First-principles data

[PET-OMAD-S (machine-learned potential)] SrMg4Ge3 (strontium magnesium germanide) (P4/mmm, tetragonal): E_f = -0.4 eV/atom
[LDA] Rb2SrCd2O4 (rubidium strontium cadmium oxide) (C2/m, monoclinic): E_f = -1.7 eV/atom
[r²SCAN] Al1 Ge3 Sr2 (P-6m2, hexagonal): E_f = -0.5 eV/atom
[PET-OMat-S (machine-learned potential)] Al1 As2 In3 P2 (P3m1, trigonal): E_f = -0.3 eV/atom
[HSE06] Al4 S2 Se3 (C2/m, monoclinic): E_f = -0.8 eV/atom
[r2SCAN+D3(BJ)+SOC] NbWTa2Si4 (niobium tungsten tantalum silicide) (Pmm2, orthorhombic) (remark: doubtful: it includes the strain energy of another functional's geometry): E_f = -0.2 eV/atom
[HSE06] TaMoW6 (P4/mmm) (remark: doubtful: it includes the strain energy of another functional's geometry): E_f = -0.1 eV/atom
[PBEsol] Bi1 F1 Te1 (P63mc, hexagonal): E_f = -1.1 eV/atom
[r2SCAN+SOC] TaTiMo2P4 (Amm2): E_f = -0.9 eV/atom
[r²SCAN] Ba2Zn2Al intermetallic (Immm, orthorhombic): E_f = -0.2 eV/atom
[HSE06] MgZn3Ge2O8 (R-3m): E_f = -1.8 eV/atom
[PBEsol] B2 Ge3 P2 Si1 (C2, monoclinic): E_f = 0.0 eV/atom
[r²SCAN] Sc6GaN7 (scandium gallium nitride) (I4/mmm, tetragonal): E_f = -1.9 eV/atom
[MACE-MPA-0 (machine-learned potential)] Ta2BeCo3 intermetallic (R-3m, rhombohedral): E_f = -0.3 eV/atom
[r²SCAN] Na1 S1 Se1 Y1 (Cmmm, orthorhombic): E_f = -2.0 eV/atom
[r²SCAN] La4NiPt3Bi4 (P-43m): E_f = -1.1 eV/atom